Computed values

## thallium cadmium triiodide (TlCdI3) [Pnma], substitutional sodium impurity at the cadmium site
r²SCAN+rVV10 results
defect electron-phonon coupling strength (Huang-Rhys S): 83.1
emission FWHM at room temperature: 0.52 eV

## Cu2Ba2O3 [C2/m], substitutional nitrogen impurity at the oxygen site
r²SCAN results
defect electron-phonon coupling strength (Huang-Rhys S): 10.0
width of the acceptor-related luminescence band at room temperature: 0.40 eV